Compound  Symmetry  Theory  Wavelength of the reflectance dip [nm]  dip reflectance [%]
YPd2Al2  P4/nmm  DFT-r2SCAN  390  25
Mn3Ni5  Cmmm  DFT-r2SCAN  480  63